First-principles data

Formula & Space group & System & Method & Average DOS within approximately ±0.2 eV of the Fermi level [states/eV per atom] & Spin polarisation in the vicinity of the Fermi level [%] & Largest on-site spin moment [μB] \\
\hline
TaMnPt2 & I4/mmm & (100) surface, 7.7 Å film & GGA-PBEsol & 0.878 & -10.24 & 4.147 \\